germanium-doped P6₃mc GaN with 2.08% substitution on the nitrogen sublattice (9.2×10²⁰ dopant atoms/cm³), periodically doped with neutral impurities, r2SCAN cell parameters from before doping, excluding SOC by LAK on r2SCAN geometries (remark: not checked against measurements; the valence band edge is ill-defined) => change in energy with doping of the lowest level split from the top of the valence band, for majority spin -0.140 eV, weight of the valence band maximum (VBM) state in its lowest split level, majority spin 71 %, energy shift on doping of the second-lowest component of the split valence band maximum in the majority-spin channel 0.737 eV, majority-spin spectral weight of the second-lowest VBM sublevel 22 %
heavily Sb-doped 4H-SiC (P6_3mc) with 2.08% substitution on the C sublattice (1.0×10²¹ cm⁻³), ordered array of neutral impurities on hexagonal (h) sites, 4 nearest-neighbor Si, pure host's r2SCAN lattice, local symmetry 3m, spin-orbit coupling neglected by HSE06 on r2SCAN geometries (remark: not checked against measurements; another form is close in energy, and other methods may prefer it) => doping-induced shift of the lowest sublevel of the split valence band edge -0.360 eV, spectral weight of the lowest sublevel of the split valence band edge 31 %, energy of the second-lowest VBM-derived level in the doped crystal relative to the undoped VBM 0.251 eV, spectral weight of the second-lowest VBM-derived level 63 %
InGaZnO4 (R3m) with Ca on 25% of the Zn sites (3.1×10²¹ cm⁻³), crystal with Ga and Zn in separate layers, periodic array of neutral dopants, at the undoped r2SCAN lattice, no spin-orbit coupling by HSE06 on r2SCAN geometries (remark: not checked against measurements) => doping-induced shift of the lowest sublevel of the split valence band edge -0.487 eV, spectral weight of the lowest sublevel of the split valence band edge 12 %, energy of the second-lowest VBM-derived level in the doped crystal relative to the undoped VBM -0.233 eV, spectral weight of the second-lowest VBM-derived level 68 %
ZnO (P63mc) with Hf on 6.25% of the Zn sites (2.6×10²¹ cm⁻³), periodic array of neutral dopants, at the undoped r2SCAN lattice, no spin-orbit coupling by HSE06 on r2SCAN geometries (remark: not checked against measurements) => doping-induced shift of the lowest sublevel of the split valence band edge -0.643 eV, spectral weight of the lowest sublevel of the split valence band edge 9 %, energy of the second-lowest VBM-derived level in the doped crystal relative to the undoped VBM 0.004 eV, spectral weight of the second-lowest VBM-derived level 68 %
GaN (space group P63mc) doped with 1.2×10²¹ cm⁻³ Cd (2.78% of the Ga sublattice), periodically doped with neutral impurities, r2SCAN cell parameters from before doping, excluding SOC by TASK on r2SCAN geometries (remark: not checked against measurements; its carriers are neither clearly free nor bound; the valence band edge is ill-defined) => ΔE on doping, lowest split VBM level (minority spin) -0.189 eV, minority-spin spectral weight of the lowest VBM sublevel 45 %, energy of the second-lowest minority-spin VBM-derived level relative to the undoped VBM 0.312 eV, spectral weight of the second-lowest-energy component of the split valence band maximum in the minority-spin channel 52 %
2H-MoSe$_2$ (P63/mmc) doped on the Se site to As/(As + Se) = 6.25% (2.0×10²¹ cm⁻³), bulk layered structure, periodically repeated neutral impurities, r2SCAN+rVV10 lattice of the pure host, spin-orbit coupling not included by HSE06 on r2SCAN+rVV10 geometries (remark: not checked against measurements) => doping-induced shift of the lowest sublevel of the split valence band edge -0.553 eV, spectral weight of the lowest sublevel of the split valence band edge 20 %, energy of the second-lowest VBM-derived level in the doped crystal relative to the undoped VBM 0.385 eV, spectral weight of the second-lowest VBM-derived level 77 %
In2O3 (Ia-3) with Si on 6.25% of the In sites (1.9×10²¹ cm⁻³), periodic array of neutral dopants, site beside 6 O, at the undoped r2SCAN lattice, site symmetry -3, no spin-orbit coupling by LAK on r2SCAN geometries (remark: not checked against measurements; another form is close in energy, and other methods may prefer it) => doping-induced shift of the lowest sublevel of the split valence band edge -0.272 eV, spectral weight of the lowest sublevel of the split valence band edge 12 %, energy of the second-lowest VBM-derived level in the doped crystal relative to the undoped VBM -0.082 eV, spectral weight of the second-lowest VBM-derived level 14 %, shift on doping of the third-lowest level into which the valence band edge splits 0.068 eV, spectral weight of the third-lowest level into which the valence band edge splits 33 %
InP (F-43m) with Si replacing 3.7% of the P atoms (7.3×10²⁰ cm⁻³), periodically arranged neutral impurities, cell dimensions from r2SCAN+rVV10 for the undoped crystal, no spin-orbit interaction by TASK on r2SCAN geometries (remark: not checked against measurements) => doping-induced shift of the lowest sublevel of the split valence band edge -0.403 eV, spectral weight of the lowest sublevel of the split valence band edge 18 %, energy of the second-lowest VBM-derived level in the doped crystal relative to the undoped VBM 0.213 eV, spectral weight of the second-lowest VBM-derived level 80 %
GaN (space group P63mc) doped with 2.7×10²¹ cm⁻³ Te (6.25% of the N sublattice), periodically doped with neutral impurities, r2SCAN cell parameters from before doping, excluding SOC by r2SCAN meta-GGA (remark: not checked against measurements; its carriers are neither clearly free nor bound; the valence band edge is ill-defined) => doping-induced shift of the lowest sublevel of the split valence band edge -0.291 eV, spectral weight of the lowest sublevel of the split valence band edge 64 %, energy of the second-lowest VBM-derived level in the doped crystal relative to the undoped VBM 1.131 eV, spectral weight of the second-lowest VBM-derived level 26 %
La-doped InGaZnO$_4$ (R3m, 25% of Zn sites substituted, 3.1×10²¹ cm⁻³), periodically doped crystal, Ga and Zn segregated by layer, neutral dopants, cell held at the pristine r2SCAN size and shape, no spin-orbit interaction by TASK on r2SCAN geometries (remark: not checked against measurements; the valence band edge is ill-defined) => doping-induced shift of the lowest sublevel of the split valence band edge -1.136 eV, spectral weight of the lowest sublevel of the split valence band edge 8 %, energy of the second-lowest VBM-derived level in the doped crystal relative to the undoped VBM -0.962 eV, spectral weight of the second-lowest VBM-derived level 15 %, shift on doping of the third-lowest level into which the valence band edge splits -0.569 eV, spectral weight of the third-lowest level into which the valence band edge splits 45 %
2H-MoSe$_2$:P (P63/mmc, [P] = 6.7×10²⁰ cm⁻³, 2.08% of Se sites), bulk layered structure, periodically repeated neutral impurities, r2SCAN+rVV10 lattice of the pure host, spin-orbit coupling not included by LAK on r2SCAN+rVV10 geometries (remark: not checked against measurements) => doping-induced shift of the lowest sublevel of the split valence band edge -0.498 eV, spectral weight of the lowest sublevel of the split valence band edge 12 %, energy of the second-lowest VBM-derived level in the doped crystal relative to the undoped VBM 0.127 eV, spectral weight of the second-lowest VBM-derived level 87 %
4H-SiC (P63mc) with B on 6.25% of the Si sites (3.0×10²¹ cm⁻³), periodic array of neutral dopants, site beside 4 C (hexagonal), at the undoped r2SCAN lattice, site symmetry 3m, no spin-orbit coupling by TASK on r2SCAN geometries (remark: not checked against measurements; another form is close in energy, and other methods may prefer it) => doping-induced shift of the lowest sublevel of the split valence band edge -0.407 eV, spectral weight of the lowest sublevel of the split valence band edge 12 %, energy of the second-lowest VBM-derived level in the doped crystal relative to the undoped VBM 0.341 eV, spectral weight of the second-lowest VBM-derived level 86 %
selenium-doped P6₃mc ZnO with 1.39% substitution on the oxygen sublattice (5.9×10²⁰ dopant atoms/cm³), periodically doped with neutral impurities, r2SCAN cell parameters from before doping, excluding SOC by r2SCAN meta-GGA (remark: not checked against measurements) => doping-induced shift of the lowest sublevel of the split valence band edge -0.087 eV, spectral weight of the lowest sublevel of the split valence band edge 27 %, energy of the second-lowest VBM-derived level in the doped crystal relative to the undoped VBM 0.095 eV, spectral weight of the second-lowest VBM-derived level 64 %
4H-SiC (P63mc) with Sn on 1.56% of the C sites (7.6×10²⁰ cm⁻³), periodic array of neutral dopants, site beside 4 Si (hexagonal), at the undoped r2SCAN lattice, site symmetry 3m, no spin-orbit coupling by r2SCAN meta-GGA (remark: not checked against measurements; another form is close in energy, and other methods may prefer it) => doping-induced shift of the lowest sublevel of the split valence band edge -0.142 eV, spectral weight of the lowest sublevel of the split valence band edge 80 %, energy of the second-lowest VBM-derived level in the doped crystal relative to the undoped VBM 0.960 eV, spectral weight of the second-lowest VBM-derived level 16 %
bulk SnO$_2$ (P42/mnm) in which Si substitutes for 4.17 mol% of the Sn (dopant density 1.1×10²¹ cm⁻³), periodically doped with neutral impurities, r2SCAN cell parameters from before doping, excluding SOC by LAK on r2SCAN geometries (remark: not checked against measurements) => doping-induced shift of the lowest sublevel of the split valence band edge -0.270 eV, spectral weight of the lowest sublevel of the split valence band edge 13 %, energy of the second-lowest VBM-derived level in the doped crystal relative to the undoped VBM 0.162 eV, spectral weight of the second-lowest VBM-derived level 84 %
zirconium-doped P6₃mc ZnO with 1.39% substitution on the zinc sublattice (5.9×10²⁰ dopant atoms/cm³), periodically doped with neutral impurities, r2SCAN cell parameters from before doping, excluding SOC by LAK on r2SCAN geometries (remark: not checked against measurements) => doping-induced shift of the lowest sublevel of the split valence band edge -0.298 eV, spectral weight of the lowest sublevel of the split valence band edge 17 %, energy of the second-lowest VBM-derived level in the doped crystal relative to the undoped VBM 0.058 eV, spectral weight of the second-lowest VBM-derived level 74 %